Calculations on tetragonal Ti$_3$FeCoZn (#139) with PET-OMat-S (machine-learned potential) (remark: doubtful: the cell and its end members may not have kept one structure) yield a mixing enthalpy with respect to P4/mmm Ti$_3$Fe$_2$Zn and P4/mmm Ti$_3$Co$_2$Zn of 1.516 meV atom⁻¹.